First-principles data

Calculations on CrMn3Mo4 (P4/mmm) (biaxially strained by +2% in the (001) plane) with r²SCAN (remark: doubtful) yield a strain component in the direction normal to (001) of -2.313 %.
With r²SCAN, we obtain for A15 Cr3Ir (biaxially strained by -1.5% in the (001) plane) (remark: doubtful) a strain component in the direction normal to (001) of 1.350 %.
With r²SCAN, we obtain for Al3CuMo2 (P4/mmm) (biaxially strained by -2% in the (001) plane) a strain component in the direction normal to (001) of 1.532 %.
Calculations on FeIn3Ir4 (P4/mmm) (biaxially strained by +2.4% in the (001) plane) with PBEsol yield a strain component in the direction normal to (001) of -3.718 %.
Calculations on BCo (I41/amd) (biaxially strained by +0.5% in the (001) plane) with r²SCAN yield a strain component in the direction normal to (001) of -0.382 %.
With PBEsol, we obtain for Cr5Ir (P4/mmm) (biaxially strained by +1.5% in the (001) plane) a strain component in the direction normal to (001) of -1.359 %.
Calculations on Br2Ca3Fe2O5 (I4/mmm) (biaxially strained by -1.5% in the (001) plane) with r²SCAN+D3(BJ) yield a strain component in the direction normal to (001) of 1.499 %.
Calculations on Zr4MoN4 (I4/m) (+1.5% biaxial strain in the (001) plane) with r²SCAN yield a strain component in the direction normal to (001) of -0.542 %.
With r²SCAN, we obtain for Ag4CdLa5 (P4/mmm) (biaxially strained by +1% in the (001) plane) a strain component in the direction normal to (001) of -1.219 %.
With HSE06, we obtain for Ge3Se5Sn3Te (P4mm) (biaxially strained by +0.8% in the (001) plane) a strain component in the direction normal to (001) of -0.104 %.
With PBEsol, we obtain for BaCrS2 (P4/nmm) (+1.5% biaxial strain in the (001) plane) a strain component in the direction normal to (001) of -0.493 %.
With r²SCAN, we obtain for CSi (P-4m2) (biaxially strained by +0.5% in the (001) plane) a strain component in the direction normal to (001) of -0.329 %.
With PBEsol, we obtain for AlFe7 (I4/mmm) (biaxially strained by +2.4% in the (001) plane) a strain component in the direction normal to (001) of -2.453 %.
Calculations on Rh2TaV5 (P-4m2) (biaxially strained by +1% in the (001) plane) with r²SCAN yield a strain component in the direction normal to (001) of -0.577 %.
With HSE06+D3, we obtain for epsilon-I4Te (biaxially strained by -2.4% in the (001) plane) a strain component in the direction normal to (001) of 1.782 %.
With r²SCAN, we obtain for Co8PtRh (P4/m) (biaxially strained by +1% in the (001) plane) a strain component in the direction normal to (001) of -1.311 %.
With PBEsol, we obtain for CoFe5Ni2Pd2 (P4/mmm) (biaxially strained by -1% in the (001) plane) a strain component in the direction normal to (001) of 1.417 %.
Calculations on MnCuZn6 (P4/mmm) (+3% biaxial strain in the (001) plane) with PBEsol yield a strain component in the direction normal to (001) of -4.373 %.
Calculations on Sr3NiN2O (P4/mmm) (+0.75% biaxial strain in the (001) plane) with r²SCAN yield a strain component in the direction normal to (001) of -0.310 %.
Calculations on F2OSb2Sr2Ti2 (I4/mmm) (biaxially strained by +0.75% in the (001) plane) with r²SCAN yield a strain component in the direction normal to (001) of -0.822 %.
With r²SCAN, we obtain for ordered Zn0.2Hg0.8Se0.4Te0.6 (I-4m2) (biaxially strained by -1% in the (001) plane) a strain component in the direction normal to (001) of 1.363 %.
With r²SCAN, we obtain for AlPd7 (I4/mmm) (biaxially strained by +1.6% in the (001) plane) a strain component in the direction normal to (001) of -2.428 %.
Calculations on CuNdNi4 (Cmmm) (biaxially strained by -1.5% in the (001) plane) with PBEsol yield a strain component in the direction normal to (001) of 1.114 %.
Calculations on CoGe3La (I4mm) (biaxially strained by -1% in the (001) plane) with r²SCAN yield a strain component in the direction normal to (001) of 0.686 %.
Calculations on CoSi2WZr (I-4m2) (biaxially strained by +3% in the (001) plane) with PBEsol yield a strain component in the direction normal to (001) of -3.295 %.
Calculations on Co9ZnGa2 (P4/mmm) (-4.5% biaxial strain in the (001) plane) with PBEsol yield a strain component in the direction normal to (001) of 6.829 %.
Calculations on layered perovskite O4Sr2V (biaxially strained by -1.5% in the (001) plane) with r²SCAN yield a strain component in the direction normal to (001) of 1.144 %.
Calculations on Pd2Ge (P4/nmm) (-1.2% biaxial strain in the (001) plane) with r²SCAN yield a strain component in the direction normal to (001) of 1.006 %.
With PBEsol, we obtain for CuP2U (I4/mmm) (biaxially strained by +4.5% in the (001) plane) a strain component in the direction normal to (001) of -5.745 %.
Calculations on Cu3Fe6Ni2Pd (P4/mmm) (biaxially strained by -1.5% in the (001) plane) with PBEsol yield a strain component in the direction normal to (001) of 1.732 %.
With r²SCAN, we obtain for BaSrCo4P8 (P4/mmm) (+2% biaxial strain in the (001) plane) a strain component in the direction normal to (001) of -1.302 %.
With r²SCAN, we obtain for Co2Ga2IrNi3 (P-4m2) (biaxially strained by -0.75% in the (001) plane) a strain component in the direction normal to (001) of 1.022 %.